First-principles data

At the HSE06+D3 level, La$_2$STe$_2$ (R-3m) (+1.5% (0001) biaxial strain) shows a (0001) out-of-plane strain of -1.108 %. According to GGA-PBEsol, RaMgAsH (P3m1) has a θ$_D$ from the mean sound velocity of 245.8 K. According to PBEsol+D3(BJ), C$_4$H$_{10}$N$_2$O$_2$ (Pnma) has an electron effective mass m* of 2.20 m_e. According to GGA-PBEsol, Co$_6$Ge$_4$Pd (P3m1) has a bulk elastic modulus of 176 GPa.